Calculated properties

PET-OMat-S (machine-learned potential) run on In2GaAlTe4 (C2) finished: ΔH_f = -0.30 eV/atom
optPBE-vdW run on V3Mn2Co (P4/mmm) (remark: doubtful: it includes the strain energy of another functional's geometry) finished: ΔH_f = -0.23 eV/atom
r²SCAN+SOC run on BaPt4Si4 (I4/m) (remark: doubtful: it includes the strain energy of another functional's geometry) finished: ΔH_f = -0.85 eV/atom
PET-MAD-S 1.6 (machine-learned potential) run on PdAu4In (C2/m) finished: ΔH_f = -0.18 eV/atom
WC run on Au3AgZn4 (R-3m) (remark: doubtful: it includes the strain energy of another functional's geometry) finished: ΔH_f = -0.21 eV/atom
TPSS run on Ba2SrMg2As4 (C2/m) (remark: doubtful: it includes the strain energy of another functional's geometry) finished: ΔH_f = -1.09 eV/atom
rVV10 run on Mo2S3Te (C2/m) finished: ΔH_f = -0.75 eV/atom
PET-OMAD-S (machine-learned potential) run on BaMgBiH (P3m1) finished: ΔH_f = -0.67 eV/atom
MS2 run on wolframite indium tantalate finished: ΔH_f = -2.50 eV/atom
rVV10 run on Ta4Se7S (Cm) finished: ΔH_f = -0.76 eV/atom
PBEsol run on Y2Ag2Te3S (Cm) finished: ΔH_f = -1.02 eV/atom
r2SCAN run on RaPtBr3Cl3 (Cm) finished: ΔH_f = -1.37 eV/atom
HSE06 run on Nb3V2Tl (Cmmm) finished: ΔH_f = 0.10 eV/atom
r2SCAN run on Ba3SiS3O2 (Cmm2) finished: ΔH_f = -2.42 eV/atom
HSE06 run on AlIn2Sb3 (Imm2) finished: ΔH_f = 0.00 eV/atom
r²SCAN+D3(BJ) run on Pt3PdSe8 (R-3m), sheet, 1 layer finished: ΔH_f = -0.30 eV/atom
rev-vdW-DF2 run on Al5InGa2Te4Se4 (Pm) finished: ΔH_f = -0.47 eV/atom
OFR2 run on WIr3 (Pmmn) (remark: doubtful: it includes the strain energy of another functional's geometry) finished: ΔH_f = -0.33 eV/atom
rev-vdW-DF2 run on TaNb2WS8 (Imm2) finished: ΔH_f = -1.14 eV/atom
mBEEF run on Te2As2S (P-1), 2D slab, 1-layer (remark: doubtful: it includes the strain energy of another functional's geometry) finished: ΔH_f = -0.01 eV/atom
PBEsol run on PdNi2Au3Sn6 (P-3m1) finished: ΔH_f = -0.32 eV/atom
r2SCAN run on Sr2GeO4 (strontium orthogermanate) (P21/c) finished: ΔH_f = -2.78 eV/atom
PBEsol run on MgZn2HgSe2Te2 (Pm) finished: ΔH_f = -0.52 eV/atom
PBEsol run on Hf3Cu4Ge2 (P-62m) finished: ΔH_f = -0.48 eV/atom
HSE06 run on AuSn2Sb (R-3m) (remark: doubtful: it includes the strain energy of another functional's geometry) finished: ΔH_f = -0.01 eV/atom
r2SCAN run on NbPdSi (Pnma) finished: ΔH_f = -0.72 eV/atom
MACE-MPA-0+D3(BJ) (machine-learned potential) run on HfZr3S8 (P2/m), 2D slab, 1-layer finished: ΔH_f = -1.55 eV/atom
HSE06 run on Ni7Cu3 (C2/m) (remark: doubtful: it includes the strain energy of another functional's geometry) finished: ΔH_f = 0.01 eV/atom
PET-OMAD-S (machine-learned potential) run on AuSn4Sb (C2/c) finished: ΔH_f = -0.03 eV/atom
PET-MAD-S 1.6 (machine-learned potential) run on Pd6Zn2B (Fm-3m) finished: ΔH_f = -0.44 eV/atom
LDA run on NaLiC2N2 (Pmc21) (remark: doubtful: it includes the strain energy of another functional's geometry) finished: ΔH_f = -0.16 eV/atom
LAK run on V3Mo5 (P4/mmm) (remark: doubtful: it includes the strain energy of another functional's geometry) finished: ΔH_f = -0.09 eV/atom